Computed values

According to r²SCAN, Sr2HfPtO6 in C2/m (under an applied pressure of 10 GPa) has a V/N of 12.3 Å³/atom.
At the r²SCAN level, Ti2C in P-3m1 shows a V/N of 13.3 Å³/atom.
At the optPBE-vdW level, Sr2UCu2S5 in C2/m (shear strain of +1.5% between the [001] and [010] directions) shows a highest spin magnetic moment among all atomic sites of 1.969 μB.
At the PET-OMat-S (machine-learned potential) level, Cd5Hg2Te7 in R3m shows a V/N of 36.6 Å³/atom.
According to TPSS, RuIrCo in Pmm2 has a calculated Eg of 0.00 eV.
According to PET-OMat-S (machine-learned potential), Ti2NbCrC3 in Cm has a ΔHf of -0.60 eV/atom.
According to HSE, Au4Li3 in Immm has a ΔHf of -0.45 eV/atom.
According to GGA-PBEsol, HgSnSTe in P21/m has a DOS within ~0.2 eV of EF of 0.284 states/eV per atom.
At the r2SCAN+D3(BJ) level, C2H7ClN4O5 in P21/c (under an applied pressure of 6 GPa) shows a longest H–neighbour distance in the first coordination sphere of 1.025 Å and a ΔV/V0 of -15.54 %.
According to GGA-PBEsol, CoPt2Ni3GeSi5 in Pmm2 has a DOS within ~0.4 eV of EF of 0.317 states/eV per atom.
According to r²SCAN, Lu6TaO12 in R-3 (-1% equibiaxial strain in (0001)) has a DOS within ~0.4 eV of EF of 0.453 states/eV per atom, an energy relative to the unstrained structure of 3.184 meV/atom and a mean biaxial stress (tension positive) of -3.580 GPa.
At the MACE-MPA-0 (machine-learned potential) level, Ca2Bi2S7 in Imma shows a lowest q = 0 optical phonon frequency ν_opt (minus sign if imaginary) of -122.5 cm⁻¹.